B2CaHfO6 [R-3, No. 148] by DD-r2SCANH with spin-orbit coupling => calculated band gap 8.79 eV
Cu2ZnSiSeS3 [Cm] by DFT-HSE06 => calculated least direct gap 2.26 eV, density 4.32 g/cm³, energy above competing phases 12 meV/atom
(2 1 0) CMn4 surface [Pm-3m, No. 221] by DFT-r2SCAN => surface energy 2.13 J/m²
AsSc3Te [P2_1/m, No. 11] by r2SCAN+rVV10 => bulk modulus 77 GPa
NaCuTe [P63/mmc] by DFT-r2SCAN => bulk modulus 36 GPa
MnSn2O6 [Pbcn] by r2SCAN+U+rVV10 => net magnetic moment 0.00 μB per atom
C6HfTa5 [C2/m, No. 12], dilute-limit Cr incorporation by DFT-r2SCAN => heat of solution of Cr on Hf's site 0.18 eV, heat of solution of Cr on Hf's site at saturation 0.19 eV, change of volume by one atom of Cr on Hf's site -4.7 Å³
tetragonal chalcocite (Cu2S) by r2SCAN+rVV10 => net magnetic moment 0.00 μB per atom
(1 1 0) BaCu3Ga2 surface [Cmcm, No. 63] by DFT-r2SCAN (remark: on the Cu side of (110), N next to Cu, H to Ba and Cu) => barrier to splitting adsorbed NH3 in r2SCAN 0.89 eV, barrier to splitting gaseous NH3 in r2SCAN 0.22 eV, transition-state energy for splitting NH3 in r2SCAN 0.222 eV
(0 0 1) AlFe5Mn2 surface [I4/mmm, No. 139] by DFT-r2SCAN => adsorption energy of H by r2SCAN -0.976 eV
Hf2CuSi2 [C2/m], (20-1) surface by DFT-r2SCAN => work function 4.47 eV
MgCdTe2 [P-4m2], Bi on Te's site by the study of a defect (r2SCAN+rVV10, against HSE06's band edges) => defect's formation energy in mid-gap, under the growth that favours it 1.30 eV
Sc3Bi2Te [P-3m1] by DFT-r2SCAN => bulk modulus 64 GPa
(1 1 1) Ag6Li3Mg surface [P4mm, No. 99] by DFT-r2SCAN => surface energy 0.84 J/m²
AlLa3O6 [Cmc2_1, No. 36] by DFT-HSE06 => calculated band gap 5.84 eV
(3 1 1) O6PbTi2 surface [Pbcn, No. 60], against: TiO2 by r2SCAN+rVV10 (remark: about 0.6 eV less on a face of like energy) => semilocal ionisation energy 7.81 eV, semilocal electron affinity 5.51 eV